Simulation summary

Crystal & Case & Functional & Remark & ¹¹⁵In isotropic hyperfine coupling constant [MHz] & Smallest-magnitude principal value of the ¹¹⁵In hyperfine tensor [MHz] & A$_{mid}$(¹¹⁵In) (hyperfine principal value of intermediate magnitude) [MHz] & Principal ¹¹⁵In hyperfine coupling constant of greatest magnitude [MHz] \\
\hline
amorphous InGaZnO$_4$ (a-InGaZnO$_4$) & In atom (neighbours O at 2.06, 2.07, 2.12, 2.17, 2.34 and 2.55 Å; nearest metal Ga at 2.89 Å; 3.3 Å from the defect) at interstitial H (charge 0; as H on metal; nearest metals Zn at 1.8 Å, Zn at 2.3 Å, In at 3.2 Å, Ga at 3.2 Å and In at 3.3 Å) & HSE06 on r²SCAN geometries & a learned potential made the glass; the structure isn't a minimum in HSE06; this method's Ga and In couplings were 30 to 70% too small in two measured radicals; the isotropic part lacks core polarization; this form is never the stable one in HSE06 & -16.1 & -15.7 & -16.2 & -16.4 \\